an optimally tuned hybrid (PBE-based) gives ordered Ba<sub>2</sub>PtHf<sub>0.5</sub>Ti<sub>0.5</sub>O<sub>6</sub> [R-3m] a tuned fraction of short-range exact exchange of 20.6 % and a spread of the Wannier function used for tuning of 1.48 Å².